Simulation summary

Crystal, Symmetry, Method, Average electron effective mass [m0]
TlSr₂AtO₆, "R3, no. 146", DFT-r2SCAN, 0.39
Ba4Te3Se, Cmmm, r2SCAN+rVV10, 0.40